Simulation summary

[r2SCAN+rVV10//rev-vdW-DF2] reaction Mo(CH2CCH2)Cp(CO)2* → MoCp(CO)2* + CH2CCH2* on Mo(111) (remark: the same calculation in rev-vdW-DF2 missed its lab check): activation energy from the adsorbed reactant = 0.66 eV
[RPBE//rev-vdW-DF2] PO_ad → O_ad + P_ad on RhSi(011) (MnP-type, Si-terminated, axes b < a < c): activation energy from the adsorbed reactant = 0.97 eV
[optB88-vdW//rev-vdW-DF2] the reaction Hacac* → acac* + H* on Al/Rh-terminated RhAl(110), Hacac: acetylacetone (enol), acac: acetylacetonate (remark: the same calculation in rev-vdW-DF2 missed its lab check): activation energy from the adsorbed reactant = 0.45 eV, apparent activation energy relative to the gas-phase reactant = -0.77 eV
[optB88-vdW//rev-vdW-DF2] formation of surface-bound Al(acac) and one Cl adatom from Al(acac)Cl adsorbed on the Al/Ir-terminated (110) facet of IrAl, acac: acetylacetonate (remark: the same calculation in rev-vdW-DF2 missed its lab check): activation energy from the adsorbed reactant = 0.83 eV
[optB88-vdW//rev-vdW-DF2] surface reaction CCHCHCHCCHC_ads → CCHCCHCHCC_ads + H_ads on single-crystal Ru(10-11) (remark: the same calculation in rev-vdW-DF2 missed its lab check): activation energy from the adsorbed reactant = 0.95 eV
[RPBE//rev-vdW-DF2] MoO2NCl* decomposition to MoO2N* + Cl* over Mo/N-terminated β-Mo2N(001): activation energy from the adsorbed reactant = 0.12 eV
[rev-vdW-DF2] BH2N(C(CH3)(NCH3))(CH3)* → Me-amd* + BH2* on the Rh(111) surface, Me-amd: N,N'-dimethylacetamidinate (remark: this method missed its lab check): activation energy from the adsorbed reactant = 0.81 eV, apparent activation energy relative to the gas-phase reactant = -2.01 eV
[r2SCAN+rVV10//rev-vdW-DF2] surface reaction O3_ads → O2_ads + O_ads on single-crystal Pt(111) (remark: the same calculation in rev-vdW-DF2 missed its lab check; it probably has a faster way to split): activation energy from the adsorbed reactant = 0.06 eV, apparent activation energy relative to the gas-phase reactant = -2.21 eV